In6Al2P5As3 in Cm / r²SCAN+SOC / directionally averaged hole effective mass (harmonic mean): 0.186 m₀
Zr2SnS6 in C2/m / HSE06+D3(BJ) / directionally averaged hole effective mass (harmonic mean): 0.582 m₀ / Voigt–Reuss–Hill shear modulus: 27.68 GPa / polycrystalline Young's modulus (Hill): 68.57 GPa / Γ-point frequency of the computational cell's topmost phonon branch: 358.8 cm^-1 / Poisson's ratio (Voigt–Reuss–Hill average): 0.238
Ca6HfSe7S in I4mm / DFT-PBEsol / directionally averaged hole effective mass (harmonic mean): 0.470 m₀ / Voigt–Reuss–Hill shear modulus: 30.84 GPa / polycrystalline Young's modulus (Hill): 75.79 GPa / Γ-point frequency of the computational cell's topmost phonon branch: 268.2 cm^-1 / energy relative to the composition-weighted average of Ca6HfS8 and Ca6HfSe8 in their Fm-3m forms: 3.048 meV/atom / Poisson's ratio (Voigt–Reuss–Hill average): 0.229
Ba5SrZrO8 in Immm / DFT-PBEsol / directionally averaged hole effective mass (harmonic mean): 0.933 m₀ / Voigt–Reuss–Hill shear modulus: 43.75 GPa / polycrystalline Young's modulus (Hill): 111.6 GPa / Γ-point frequency of the computational cell's topmost phonon branch: 543.1 cm^-1 / energy relative to the composition-weighted average of Sr6ZrO8 and Ba6ZrO8 in their Fm-3m forms: 10.81 meV/atom / Poisson's ratio (Voigt–Reuss–Hill average): 0.275
LiHgI3 in C2/m / DFT-PBEsol / directionally averaged hole effective mass (harmonic mean): 0.453 m₀ / Voigt–Reuss–Hill shear modulus: 6.85 GPa / polycrystalline Young's modulus (Hill): 17.99 GPa / Γ-point frequency of the computational cell's topmost phonon branch: 220.1 cm^-1 / Poisson's ratio (Voigt–Reuss–Hill average): 0.312 / v_L (polycrystal): 2.104 km s⁻¹
NaBeAs in P-6m2 / DFT-PBEsol / directionally averaged hole effective mass (harmonic mean): 0.516 m₀ / Voigt–Reuss–Hill shear modulus: 28.84 GPa / polycrystalline Young's modulus (Hill): 71.67 GPa / C11: 157.0 GPa / C12: 38.00 GPa
barium yttrium oxide (BaY2O4) in Cmcm / SCAN+rVV10 (remark: doubtful) / directionally averaged hole effective mass (harmonic mean): 2.604 m₀
CsBeAs in P4/nmm / vdW-DF3-opt1 / directionally averaged hole effective mass (harmonic mean): 0.271 m₀ / Voigt–Reuss–Hill shear modulus: 20.39 GPa / polycrystalline Young's modulus (Hill): 47.60 GPa / relative energy E_rel (reference: C2/m structure): 105.7 meV/atom / Poisson's ratio (Voigt–Reuss–Hill average): 0.168
As4Se3SCl4 in Cm / r²SCAN+D3(BJ) / directionally averaged hole effective mass (harmonic mean): 1.474 m₀ / Γ-point frequency of the computational cell's topmost phonon branch: 339.5 cm^-1 / energy relative to the composition-weighted average of AsSCl and AsSeCl in their P21/m forms: -1.082 meV/atom
InAsS3 in Cmc21 / optB88-vdW / directionally averaged hole effective mass (harmonic mean): 0.729 m₀
YTiBr2Cl4 in P1 / r²SCAN+D3(BJ) (remark: doubtful) / directionally averaged hole effective mass (harmonic mean): 6.249 m₀
B5As2P3 in R3m / DFT-r2SCAN / directionally averaged hole effective mass (harmonic mean): 0.260 m₀
ordered SrBr0.25Cl1.75 in Pm / DFT-r2SCAN (remark: doubtful) / directionally averaged hole effective mass (harmonic mean): 1.623 m₀
LaHBrI in R3m / DFT (LDA) / directionally averaged hole effective mass (harmonic mean): 1.304 m₀
VMnAl2 in F-43m / DFT-r2SCAN / directionally averaged hole effective mass (harmonic mean): 0.511 m₀
Ag3Sb11 in Cm / DFT (LDA) (remark: doubtful) / directionally averaged hole effective mass (harmonic mean): 0.549 m₀